Task: estimate the TM result for La2YLuO4Te2 (space group Amm2) (remark: doubtful: the cell isn't fully relaxed).
Answer: energy of mixing from LaYO2Te and LaLuO2Te in the I4mm structure 4.105 meV/atom

Task: estimate the PBEsol result for Si substituting for V in A15 V3Pd (space group Pm-3n) (1 in 24).
Answer: density of states within about 0.4 eV of the Fermi level 1.231 states/eV per atom

Task: estimate the optB88-vdW result for tetragonal Y3PdZn2(110) surface (space group P4/mmm) (9.9 Å film).
Answer: density of states within about 0.2 eV of the Fermi level 0.849 states/eV per atom

Task: estimate the r²SCAN result for alpha-Sr2VO4(001) surface (space group I4/mmm) (18.9 Å film).
Answer: surface energy 0.72 J/m2

Q: What does PBEsol give for Pb substituting for Ga (site 1 of 3) in La2Pd3InGa4 (space group C222) (1 in 12)?
A: The substitution energy is 0.90 eV.

Q: What does HSEsol give for tetragonal LaFeRuGe2 (space group I-4m2)?
A: The density of states within about 0.4 eV of the Fermi level is 0.399 states/eV per atom.

Task: estimate the HSE06 result for the (10-10) surface of Sc3Ir2Co (space group P-3m1) (7.7 Å film).
Answer: net moment 0.23 μB/atom

Task: estimate the PBEsol result for a neutral In interstitial in trigonal InCdTiCl6 (space group P312) (27-atom cell, from the pure elements).
Answer: defect formation energy 0.89 eV

Task: estimate the r²SCAN result for rhombohedral Cd4ZnSTe4(11-20) surface (space group R3m) (6.6 Å film).
Answer: electron affinity 3.67 eV

Q: What does PBEsol give for the (0001) surface of Co (space group P6/mmm) (10.4 Å film)?
A: The net moment is 1.66 μB/atom.

Q: What does PET-OMat-S (machine-learned potential) give for tetragonal YNpSb2 (space group P4/mmm)?
A: The volume is 30.3 Å³/atom.

Task: estimate the TASK result for a (110)-cut slab of Ti3Te4 (about 7 Å thick).
Answer: ionization energy 4.15 eV